1. L12 TiNi3: DFT-PBE density 7.90 g/cm³, energy above competing phases 16 meV/atom, cohesive energy 5.36 eV/atom, states at Fermi level 0.24 per eV per atom
2. lithium magnesium chloride (LiMgCl3) (P-31m, #162): r2SCAN+rVV10 density 2.05 g/cm³, energy above competing phases 80 meV/atom, cohesive energy 3.58 eV/atom
3. intermetallic CaPd6Sn (P4/mmm, #123): DFT-r2SCAN density 9.97 g/cm³, energy above competing phases 32 meV/atom, cohesive energy 4.25 eV/atom, states at Fermi level 0.56 per eV per atom
4. rubidium bismuth fluoride (RbBiF4) (P4/mmm, #123): DFT-r2SCAN density 5.86 g/cm³, energy above competing phases 30 meV/atom, cohesive energy 3.84 eV/atom [observed: RbBiF4 (Fm-3m): density = 6.3 g/cm³]
5. Fe2P-type CoNiP: DFT-r2SCAN density 7.81 g/cm³, energy above competing phases -20 meV/atom, cohesive energy 4.76 eV/atom, states at Fermi level 0.28 per eV per atom
6. Ba4Sr15O19 (P-1): DFT-r2SCAN density 5.25 g/cm³, energy above competing phases 20 meV/atom, cohesive energy 5.25 eV/atom
7. Ba2TeSe (R-3m, #166): r2SCAN+rVV10 density 5.06 g/cm³, energy above competing phases 12 meV/atom, cohesive energy 4.66 eV/atom
8. Rh2GeSi (P21/m, #11): DFT-r2SCAN density 8.86 g/cm³, energy above competing phases 6 meV/atom, cohesive energy 5.56 eV/atom, states at Fermi level 0.41 per eV per atom
9. intermetallic NaBa2 (I4/mmm, #139): DFT-PBE density 2.92 g/cm³, energy above competing phases 31 meV/atom, cohesive energy 1.60 eV/atom, states at Fermi level 1.47 per eV per atom
10. lithium lanthanum titanium oxide (LiLaTiO4) (P4/nmm, #129): r2SCAN+rVV10 density 5.03 g/cm³, cohesive energy 6.53 eV/atom
11. nitrosyl fluoride (R-3m, #166): r2SCAN+D4 density 1.81 g/cm³ [observed: NOF (solid): density = 1.719 g/cm³]
12. LiVO2(OH)2 (Fdd2, #43): DFT-r2SCAN density 2.76 g/cm³, energy above competing phases 70 meV/atom, cohesive energy 4.69 eV/atom
13. intermetallic SrLa2Ir3Sn3 (Amm2, #38): DFT-PBE density 10.18 g/cm³, energy above competing phases 26 meV/atom, cohesive energy 5.31 eV/atom, states at Fermi level 0.44 per eV per atom
14. neodymium platinum antimonide (NdPtSb) (P63/mmc, #194): DFT-r2SCAN density 10.40 g/cm³, states at Fermi level 0.349 per eV per atom
15. potassium lanthanum selenide (KLaSe2) (R-3m, #166): DFT-r2SCAN density 4.30 g/cm³, energy above competing phases -124 meV/atom, cohesive energy 4.57 eV/atom
16. AlTaO4 (P2/c): DFT-r2SCAN density 7.50 g/cm³, energy above competing phases 8 meV/atom, cohesive energy 7.02 eV/atom [observed: AlTaO4 (alumotantite, Pbcn): density = 7.47 g/cm³]
17. strontium osmium hydride (Sr2OsH6) (Fm-3m, #225): DFT-r2SCAN density 5.58 g/cm³, energy above competing phases -191 meV/atom, cohesive energy 3.55 eV/atom
18. intermetallic BaCo2Al9 (P6/mmm, #191): DFT-r2SCAN density 3.89 g/cm³, energy above competing phases -61 meV/atom, cohesive energy 4.07 eV/atom, states at Fermi level 0.13 per eV per atom
19. tantalum vanadium boride (Ta3VB8) (P6/mmm, #191): DFT-r2SCAN density 10.61 g/cm³, energy above competing phases 46 meV/atom, cohesive energy 7.21 eV/atom, states at Fermi level 0.25 per eV per atom
20. Y7Sn3C2 (I4/mmm): DFT-r2SCAN density 5.55 g/cm³, energy above competing phases -1 meV/atom, cohesive energy 5.30 eV/atom, states at Fermi level 0.36 per eV per atom
21. magnesium zinc oxide (Mg3ZnO4) (P4/mmm, #123): DFT-r2SCAN density 4.46 g/cm³, energy above competing phases 24 meV/atom, cohesive energy 4.86 eV/atom
22. tetradymite-type Hf2PTe2 (R-3m, #166): DFT-r2SCAN density 8.32 g/cm³, energy above competing phases -1 meV/atom, cohesive energy 5.30 eV/atom, states at Fermi level 0.29 per eV per atom
23. Ba3Y2O5Se (Pmm2, #25): DFT-r2SCAN density 5.55 g/cm³, energy above competing phases 24 meV/atom, cohesive energy 6.02 eV/atom
24. barium strontium oxide (BaSr4O5) (I4/m, #87): DFT-r2SCAN density 5.24 g/cm³, energy above competing phases 20 meV/atom, cohesive energy 5.25 eV/atom